Computed values

tetragonal NbTi3CN3 in P4/mmm, lattice parameters set to Ti3HfCN3 values by WC → DOS near EF (about ±0.2 eV) 0.410 states/eV per atom
TaTi3Si8 in C222 by MACE-MPA-0 (machine-learned potential) → enthalpy of formation -0.5 eV/atom